Simulation summary

[CCSD(T)//ωB97X-D3(BJ)] gas-phase dissociative ionization e⁻ + Mo(MeCp)(NO) → Mo(MeCp)⁺ + NO + 2 e⁻ (remark: not checked against measurements; some of this molecule's thresholds have a large triples correction; a ground state's spin is unsure; spin-contaminated): thermochemical reaction threshold ΔE(0 K) = 9.23 eV
[CCSD(T)//ωB97X-D3(BJ)] gas-phase dissociative ionization e⁻ + SnEt2Cl2 → SnEtCl2 + C2H5⁺ + 2 e⁻ (remark: not checked against measurements): thermochemical reaction threshold ΔE(0 K) = 10.87 eV